SevenNet-0 (machine-learned potential) run on HfTi3Cr2Si4 (Amm2) (remark: doubtful: the cell and its end members may not have kept one structure) finished: enthalpy of mixing ΔH_mix from the P4/mbm end members Hf2CrSi2 and Ti2CrSi2 = 7.713 meV/atom